Crystal; Symmetry; Case; Method; Result
SiGe; R-3m; +1.5% biaxial strain in the (0001) plane; MACE-MPA-0 (machine-learned potential); "elastic strain energy 5.310 meV/atom; mean in-plane stress (negative in compression) 2.544 GPa"
Zn2BeMgTe4; R3m, rhombohedral; -2.4% equibiaxial strain in (10-10); r2SCAN+D4; "elastic strain energy 9.648 meV/atom; mean in-plane stress (negative in compression) -2.345 GPa"
Sn2ZrS3Se3; P3m1, trigonal; -0.75% strain applied along the [11-20] axis; DFT (LDA); "elastic strain energy 0.484 meV/atom; uniaxial tensile stress (negative in compression) -0.866 GPa"
Ba5P4; Cmce, orthorhombic; -1.5% equibiaxial strain in (001); vdW-DF2; "elastic strain energy 3.842 meV/atom; mean in-plane stress (negative in compression) -1.134 GPa"